crystal	system	method	remark	result
bare Si(100), with buckled dimers (p(2×2))	band of the Si-Cl stretch of Cl bonded to Si (one mode per cell) at the reacting site after the step MoO2Cl2 → MoO2Cl* + Cl*, 1.2 nm² cell	r2SCAN+rVV10	the product may have lower forms	average length of the stretching bonds 2.071 Å; k∥ (Cartesian, interatomic, along the bond) 13.9 eV/Å²
(101)-oriented alpha-cristobalite SiO2 with 4.9 Q3 Si-OH surface sites per nm²	band of the O-H stretch of OH bonded to Hf (the highest in wavenumber of 3 such; one mode per cell) at the reacting site after the step O-Hf(NEtMe)(OH)2* + H2O → O-Hf(OH)3* + HNEtMe (earlier: Hf(NEtMe)4 binds at O-H and loses NEtMe as HNEtMe, then H2O replaces the grafted group's NEtMe with OH, releasing HNEtMe (twice)), 1.6 nm² per periodic cell	r2SCAN+rVV10	the product may have lower forms	average length of the stretching bonds 0.954 Å; k∥ (Cartesian, interatomic, along the bond) 53.3 eV/Å²
hydroxyl-terminated monoclinic HfO2(-111) with 2.3 terminal and 2.3 bridged OH per nm²	band of the O-H stretch of OH bonded to Hf and Ru (one mode per cell) at the reacting site after the step O-H* + Ru(EtCp)(dmpd) → O-Ru(EtCp)* + Hdmpd (dmpd = 2,4-dimethylpentadienyl), 1.3 nm² per periodic cell	rev-vdW-DF2	the product may have lower forms	average length of the stretching bonds 0.970 Å
pristine Ru(0001) slab	band of the Si-F stretch of F bonded to Si (mixed with the Si-F stretch of F bonded to Ru and Si; the lower in wavenumber of 2 such; one mode per cell) at the reacting site before the step F* + SiF3* → SiF4 (earlier: SiF4 dissociates at its bond to F), 1.0 nm² per periodic cell	GGA-PBEsol	-	average length of the stretching bonds 1.650 Å
β-Si3N4(0001) (NH2: 6.0 nm⁻², NH: 6.0 nm⁻²)	band of the Si-N stretch of NH2 bonded to Hf and Si (2 modes per cell) at the reacting site after the step N-HfCl(NH2)2* + NH3 → N-Hf(NH2)3* + HCl (earlier: HfCl4 binds at N-H and loses Cl as HCl, then NH3 replaces the grafted group's Cl with NH2, releasing HCl (twice)), 1.5 nm² per periodic cell	rev-vdW-DF2	the product may have lower forms	average length of the stretching bonds 1.779 Å